First-principles data

r2SCAN meta-GGA gives Al4Ce in I4/mmm a g(E_F) of 0.74 per eV per atom.
r2SCAN meta-GGA predicts that LiAg in I41/amd has a g(E_F) of 0.32 per eV per atom.